- WC (P-6m2), WC-type structure, under a constant hydrostatic tension of 2 GPa, in tension along [2-1-10], other stresses relaxed, stress and strain counted from the hydrostatic state: RPBE true tensile stress (at 1% tensile strain) 5.62 GPa, true tensile stress (at 2.5% tensile strain) 13.4 GPa, true tensile stress (at 5% tensile strain) 24.6 GPa, true tensile stress (at 7.5% tensile strain) 34.1 GPa, true tensile stress (at 10% tensile strain) 42.1 GPa, true tensile stress (at 12.5% tensile strain) 48.3 GPa
- periclase (magnesia), substitutional Al on the Mg site next to a missing Mg atom, charge +1, spin 1, about C2v symmetry, nucleus: O with 5 Mg at 2.14 to 2.23 Å, with the most spin, mean of 2 alike: r2SCAN on HSE06 geometries (remark: in a test radical the isotropic part was over 25% off the all-electron value) isotropic ¹⁷O hyperfine coupling a -39.6 MHz, axial ¹⁷O hyperfine coupling b (A∥ = a + 2b) -47.5 MHz
- exit-channel complex of the gas-phase WOF4 + SiH(CH3)3 → WH(O)F3 + SiF(CH3)3 ligand exchange, S = 0: ωB97X-D3(BJ) Si-F distance (bond that the reaction forms) 1.67 Å, Si-F Mayer bond order (bond that the reaction forms) 0.82
- amorphous oxide with a metal composition of In:Ga:Zn = 3:1:1, In atom (bonded to 6 O; 2.94 Å from the defect) at an O vacancy (charge 0; the missing O was bonded to 2 In and 1 Ga; nearest metals In at 1.4 Å, Ga at 1.8 Å, In at 2.9 Å, In at 3.3 Å and Zn at 3.5 Å): HSE06 on r2SCAN geometries (remark: such values missed their lab check, which had only other elements; a learned potential made the glass; includes a lasting rearrangement of the glass) quadrupole coupling C_Q of ¹¹⁵In 198 MHz
- cubic BN (F-43m) with Sn on 1.56% of the B sites (1.3×10²¹ cm⁻³), periodic array of neutral dopants, at the undoped r2SCAN lattice, no spin-orbit coupling: LAK on r2SCAN geometries (remark: the same calculation in HSE06 missed its lab check) calculated change in the band gap (undoped host with as many electrons in jellium) -0.022 eV, optical effective mass (undoped host with as many electrons in jellium) 0.425 m_e, unscreened plasma energy (undoped host with as many electrons in jellium) 2.08 eV
- amorphous oxide with a metal composition of In:Ga:Zn = 2:1:3, 11 O atoms (those within 4 Å of the defect) at interstitial H (charge -1; as H on metal; nearest metals Zn at 1.7 Å, Zn at 1.7 Å, Zn at 2.5 Å, Zn at 2.7 Å and In at 3.0 Å): r²SCAN (remark: not checked against measurements; a learned potential made the glass; usually not the lowest form at this charge; includes a lasting rearrangement of the glass; without the cell's charged background, about 0.2 eV higher per unit of positive charge) mean initial-state O 1s binding-energy shift (relative to the same atoms without the defect) 0.16 eV
- reaction RhCl(CO)2* → Rh(CO)2* + Cl* on Si-terminated MnP-type RhSi(011) (axes b < a < c) precovered with 7.6 CH3 per nm², surface cell area 1.58 nm²: harmonic transition-state theory on rev-vdW-DF2 (remark: this method missed its lab check on clean surfaces' barriers; the barrier may be too high, as the path starts above the reactants' lowest state; the layer rearranges into a higher form than its reference, and a lower one may exist; the search may have missed a lower arrangement of the layer; may be too fast, as any rise to the separated fragments isn't counted) log10 of the reaction probability per collision from the gas (300 °C, if the layer doesn't block it) 0.0
- ruthenium metal (Ru) (P63/mmc, #194), W_Ru-H_i pair, supercell size: 96 sites: RPBE on rescaled r2SCAN geometries (remark: not checked against measurements) binding energy (of the most stable configuration found, positive if they attract) 0.020 eV
- wurtzite zinc(II) oxide (P63mc, #186), substitutional Cu on the Zn site next to substitutional In on the Zn site, charge +1, spin 1/2, about C1 symmetry, nucleus: O with 4 Zn at 1.96 to 1.97 Å, 5.03 Å from the atom with the most spin: HSE06 isotropic ¹⁷O hyperfine coupling a -1.19 MHz, axial ¹⁷O hyperfine coupling b (A∥ = a + 2b) -0.52 MHz, quadrupole coupling eQVzz/h of ¹⁷O -0.41 MHz, field-gradient asymmetry η 0.15, net spin on the atom (in its Voronoi cell) 0.003 electrons, net p spin on the atom (in its PAW sphere) 0.002 electrons
- (CH3)2NNH2* → CH3N(CH2)NH2* + H* on Cp-precovered Rh(111) (1.9 Cp/nm²), surface cell area 1.57 nm²: harmonic transition-state theory on RPBE//rev-vdW-DF2 (remark: any barrier to entering the layer is left out; may be too fast, as any rise to the separated fragments isn't counted) log10 of the reaction probability per collision from the gas (300 °C, if the layer doesn't block it) -13.5
- o-hafnium dioxide (Pca21, #29), substitutional C on the O site next to interstitial H, charge 0, spin 1/2, on the O site with 3 Hf at a mean 2.10 Å, about C1 symmetry, nucleus: Hf with 6 O at 2.04 to 2.22 Å, 1 C at 2.29 Å and 1 H at 2.47 Å, 2.29 Å from the atom with the most spin: PBEsol on HSE06 geometries (remark: this charge is never the stable one; the electron may be partly the host's own) net spin on the atom (in its Voronoi cell) 0.066 electrons
- InAl3P4 (P-43m), Cu on Al's site, an ordered alloy: r2SCAN with HSE06 band edges (remark: this method missed its lab check) lowest stable charge -2 e